Calculated properties

Task: estimate the HSE result for a Si vacancy near the interface of SiO2 on 4H-SiC(1-100) (3.8 Å into the 4H-SiC from interface 2, at a site bonded to 4 C) (remark: one site in one model; a metastable level; the defect moves or rebonds away from this site; this method missed its lab check).
Answer: E$_{t}$ − E$_{v}$ (0/-1), 4H-SiC 2.45 eV, thermodynamic charge-transition level ε(0/-1) below the conduction-band minimum of 4H-SiC 0.69 eV, E(0/-1) − E$_{V}$, with E$_{V}$ of amorphous SiO$_{2}$ 4.94 eV and E$_{C}$ − E$_{t}$ (0/-1, a-SiO$_{2}$) 2.53 eV

Task: estimate the HISS result for a V_O–F complex near the Al$_{2}$O$_{3}$/4H-SiC(0001) interface (0.8 Å from interface 1 on the amorphous Al$_{2}$O$_{3}$ side, Si-face (0001) 4H-SiC/Al$_{2}$O$_{3}$ interface) (remark: one site in one model; includes a wider rearrangement of the stack; the same calculation in HSE06 missed its lab check).
Answer: E$_{t}$ − E$_{v}$ (+1/-1), 4H-SiC 3.30 eV